Simulation summary

When an O atom (bonded to 1 In and 3 Zn; 3.58 Å from the defect) at an O vacancy holding two H (charge +2; as one H on metal and a hydroxyl; the missing O was bonded to 1 In, 1 Ga and 2 Zn; nearest metals Ga at 1.9 Å, Zn at 2.1 Å, Zn at 2.5 Å, In at 2.6 Å and Ga at 3.5 Å) in amorphous InGaZnO$_4$ generated with a cooling rate of 3 K/ps is calculated with r2SCAN (remark: such values missed their lab check; a learned potential made the glass; includes a lasting rearrangement of the glass), the C_Q(¹⁷O) is -1.11 MHz and the electric-field-gradient (EFG) asymmetry η is 0.77.